Simulation summary

optB88-vdW on rev-vdW-DF2 geometries gives an ordered monolayer of the phosphonic acid C12H24F3O3P (R-PO(OH)2 → RPO3H* + ½ H2, R = 12,12,12-trifluorododecyl) on bare Cu(111) (3.64 molecules per nm², 1 per cell) (remark: not checked against measurements) a ΔE_rxn per molecule (vs uncoated surface + gas, negative if favourable) of -2.81 eV.
rev-vdW-DF2 gives an ordered monolayer of the phosphonic acid C6H7O3P (R-PO(OH)2 → RPO3H* + ½ H2, R = phenyl) on bare Mo(110) surface (4.09 molecules per nm², 2 per cell) (remark: not checked against measurements) a ΔE_rxn per molecule (vs uncoated surface + gas, negative if favourable) of -3.07 eV, a grafting energy per unit area from the vapour onto the ungrafted surface (negative = favourable) of -12.5 eV/nm² and a bare-surface work function Φ_0 of 4.84 eV.